Calculated properties

Q: What does derived from the RPA on a second structure type (on r2SCAN's orbitals) give for LaPtSb (space group F-43m)?
A: The absolute RPA energy difference relative to the ZrBeSi-type structure is 35 meV/atom.

Task: estimate the derived from the RPA on a second structure type (on r2SCAN's orbitals) result for half-Heusler ScNiSb (space group F-43m).
Answer: absolute RPA energy difference relative to the ZrBeSi-type structure 252 meV/atom

Task: estimate the derived from the RPA on a second structure type (on r2SCAN's orbitals) result for ScRhSe (space group F-43m).
Answer: absolute RPA energy difference relative to the ZrBeSi-type structure 127 meV/atom

Task: estimate the derived from the RPA on a second structure type (on r2SCAN's orbitals) result for half-Heusler MgPtSb (space group F-43m).
Answer: absolute RPA energy difference relative to the ZrBeSi-type structure 298 meV/atom

Task: estimate the derived from the RPA on a second structure type (on r2SCAN's orbitals) result for LaNiSb (space group F-43m).
Answer: absolute RPA energy difference relative to the ZrBeSi-type structure 21 meV/atom